CaZrO in No. 164 by r²SCAN -> mass density 4.49 g/cm3, energy relative to the most stable decomposition products 261 meV per atom, E$_{coh}$ 5.42 eV/atom, Fermi-level density of states 0.44 per eV per atom
Na$_{6}$Cd$_{2}$O$_{2}$(O$_{2}$)$_{3}$ in No. 160 by r2SCAN+rVV10 -> mass density 4.14 g/cm3, energy relative to the most stable decomposition products 65 meV per atom, E$_{coh}$ 3.20 eV/atom